First-principles data

Al<sub>2</sub>O<sub>3</sub>/GaN(0001) interface with a nearby oxygen vacancy, interface 2 between GaN (N face, (000-1)) and amorphous Al<sub>2</sub>O<sub>3</sub>, 1.7 Å into the Al<sub>2</sub>O<sub>3</sub>, 3 Al nearest neighbours, E<sub>F</sub> at VBM (GaN), with respect to O<sub>2</sub> molecules by HISS (remark: one site in one model; a lower structure may be missing; not checked against measurements) → formation energy (charge +2) 1.12 eV
Cu(acac) adsorbed on Al-terminated θ-CuAl2(001) precovered with 10.9 O per nm², 1.83 nm² cell, acac: acetylacetonate by optB88-vdW//rev-vdW-DF2 (remark: the same calculation in rev-vdW-DF2 missed its lab check on clean surfaces; the surface itself rearranges; a bond is so stretched that an adsorbate may be little more than its pieces; the layer rearranges into a higher form than its reference, and a lower one may exist; an adsorbed state may be short-lived; the layer has a lower arrangement that the search missed) → formation energy (against Cu(s), CH4(g), H2O(g) and H2(g)) 2.62 eV
CH<sub>2</sub>CCHC on the (111) surface of iridium by RPBE//rev-vdW-DF2 (remark: the same calculation in rev-vdW-DF2 missed its lab check) → formation energy (against CH4(g) and H2(g)) 5.06 eV
Ta(CH3C(CH2)(CH3)N)(N(CH3)2)3 adsorbed on Si-terminated TaSi2(10-12) by RPBE//rev-vdW-DF2 (remark: the same calculation in rev-vdW-DF2 missed its lab check) → formation energy (against Ta(s), CH4(g), NH3(g) and H2(g)) 10.47 eV
SiI* on Si-terminated t-MoSi<sub>2</sub>(112) by RPBE//rev-vdW-DF2 (remark: the same calculation in rev-vdW-DF2 missed its lab check; the surface itself rearranges; some starts fell apart, so it may be short-lived) → formation energy (against SiH4(g), HI(g) and H2(g)) -0.70 eV
CCHC on the (111) surface of rhodium by r²SCAN+rVV10//rev-vdW-DF2 (remark: the same calculation in rev-vdW-DF2 missed its lab check; the slab's lower magnetic state isn't used) → formation energy (against CH4(g) and H2(g)) 4.15 eV
interstitial O in amorphous In-Ga-Zn oxide (In:Ga:Zn = 5:1:3), at a site where it rests at charge 0 as a peroxide ion, with O bonded to Zn at 2.03 Å, In at 2.18 Å, In at 2.65 Å, and O bonded to In at 2.10 Å, In at 2.16 Å, Fermi level at the conduction band minimum, against ½O2 by HSE06 (relaxed in HSE06) (remark: a learned potential made the glass; not checked against measurements, and a related check on crystals missed; one site in one model) → formation energy (charge 0) 1.13 eV, formation energy (charge -1) 0.66 eV, formation energy (charge -2) -0.23 eV
HfI bound to the Si-terminated (210) face of HfSi (unit cell with b < c < a) by RPBE//rev-vdW-DF2 (remark: the same calculation in rev-vdW-DF2 missed its lab check) → formation energy (against Hf(s), HI(g) and H2(g)) -0.92 eV
cyclo[C(C)CCHCHCHCH] adsorbed on Mo(110) precovered with 10.7 O per nm², simulation cell of 1.12 nm² in the surface plane by r²SCAN+rVV10//rev-vdW-DF2 (remark: the same calculation in rev-vdW-DF2 missed its lab check on clean surfaces; the layer has a lower arrangement that the search missed) → formation energy (against CH4(g) and H2(g)) 8.34 eV, change in adsorption energy from the clean surface (positive if weaker) 1.45 eV
W(CH3)5 adsorbed on Si-terminated tetragonal WSi2(112) by r²SCAN+rVV10//rev-vdW-DF2 (remark: the same calculation in rev-vdW-DF2 missed its lab check) → formation energy (against W(s), CH4(g) and H2(g)) 5.17 eV
MoI adsorbed on Mo/N-terminated β-Mo2N(001) by rev-vdW-DF2 (remark: this method missed its lab check) → formation energy (against Mo(s), HI(g) and H2(g)) -0.52 eV
cyclo[C(CHCH)CH(O)CHCHCHCH] surface species on ruthenium (10-15) by rev-vdW-DF2 (remark: this method missed its lab check) → formation energy (against CH4(g), H2O(g) and H2(g)) 6.32 eV
F_O in amorphous In-Zn oxide (In:Zn = 5:1), averaged over sites, E<sub>F</sub> = CBM, ½F<sub>2</sub> and ½O<sub>2</sub> references by DD-PBE0 (remark: a learned potential made the glass; not checked against measurements; some sites trap no further electrons; some of its traps are shallow in r2SCAN, and may ionise in a larger cell) → formation energy (charge -1) 0.45 eV
hole-induced peroxide defect (self-trapped holes, net charge +2) in amorphous In-Ga-Zn oxide of atomic ratio In:Ga:Zn = 1:1:4, on atoms within a few Å of an O site at the VBM, initially bonded to Zn (1.86 Å), Zn (1.89 Å) and In (1.97 Å), E<sub>F</sub> at the CBM, relative to the defect-free film by DD-PBE0 (remark: a learned potential made the glass; not checked against measurements, and a related check on crystals missed; one site in one model) → formation energy (charge +2) 4.85 eV
Ti(CH3C(CH2)CH3)F3 adsorbed on Al-terminated γ-TiAl(110) by optB88-vdW//rev-vdW-DF2 (remark: the same calculation in rev-vdW-DF2 missed its lab check) → formation energy (against Ti(s), CH4(g), HF(g) and H2(g)) -3.83 eV
oxygen interstitial in a-InGaZnO<sub>4</sub>, at a site where it rests at charge 0 as a peroxide ion, with O bonded to Ga at 1.96 Å, Zn at 2.07 Å, In at 2.38 Å, and O bonded to Ga at 2.05 Å, Ga at 2.12 Å, In at 2.38 Å, Fermi level at the conduction band minimum, against ½O2 by HSE06 (relaxed in HSE06) (remark: a learned potential made the glass; not checked against measurements, and a related check on crystals missed; one site in one model; includes a lasting rearrangement of the glass) → formation energy (charge -1) 0.01 eV, formation energy (charge -2) -1.48 eV